DFT results

[PET-OMAD-S (machine-learned potential)] copper aluminum titanium sulfide (CuAlTiS4) (space group Imma), neutral titanium-on-aluminum antisite (Ti_Al), relative to the pure elements, supercell of 28 atoms: defect formation enthalpy ΔH_f = -1.25 eV
[HSE06] RbGeVCl6 (space group P312), neutral chlorine self-interstitial (Cl_i), relative to the pure elements, supercell of 27 atoms: defect formation enthalpy ΔH_f = -0.01 eV
[PBEsol] barium zinc gallium germanide (Ba2ZnGa4Ge3) (space group P-4m2), neutral gallium monovacancy (V_Ga) (site 2 of 3), relative to the pure elements, supercell of 30 atoms: defect formation enthalpy ΔH_f = 0.35 eV
[PBEsol] scandium hafnium titanium oxide (Sc4HfTiO10) (space group Cm), neutral scandium monovacancy (V_Sc) (site 3 of 4), relative to the pure elements, supercell of 48 atoms: defect formation enthalpy ΔH_f = 14.29 eV
[r2SCAN+SOC] Zr4IrGa intermetallic (space group P4/mcc), neutral zirconium-on-gallium antisite (Zr_Ga), relative to the pure elements, supercell of 24 atoms (remark: doubtful: it includes the strain energy of another functional's geometry): defect formation enthalpy ΔH_f = 2.19 eV
[PBEsol] Al4As3Sb (space group P3m1), neutral aluminum-on-arsenic antisite (Al_As) (site 4 of 6), relative to the pure elements, supercell of 64 atoms (remark: doubtful): defect formation enthalpy ΔH_f = 3.22 eV
[r2SCAN] BaMg4In8 intermetallic (space group C2/m), neutral magnesium self-interstitial (Mg_i), relative to the pure elements, supercell of 26 atoms (remark: doubtful): defect formation enthalpy ΔH_f = 0.90 eV
[SevenNet-l3i5 (machine-learned potential)] Ba2Mg4Sn3Sb (space group P-4m2), neutral Sb vacancy, 40-atom cell, from the pure elements: defect formation enthalpy ΔH_f = 0.90 eV
[r2SCAN] Zr6CoSe2 (space group P31m), neutral Zr vacancy (11-fold site), 27-atom cell, from the pure elements: defect formation enthalpy ΔH_f = 1.81 eV
[r2SCAN+SOC] InAuCuBi intermetallic (space group P3m1), neutral carbon interstitial (C_i), relative to the pure elements, supercell of 36 atoms (remark: doubtful: it includes the strain energy of another functional's geometry): defect formation enthalpy ΔH_f = 3.97 eV
[HSE06] Cd3B2O6 (space group P-1), neutral boron monovacancy (V_B) (site 1 of 2), relative to the pure elements, supercell of 44 atoms: defect formation enthalpy ΔH_f = 9.20 eV
[SevenNet-l3i5 (machine-learned potential)] ZnHgSSe (space group R3m), neutral zinc monovacancy (V_Zn), relative to the pure elements, supercell of 28 atoms: defect formation enthalpy ΔH_f = 1.99 eV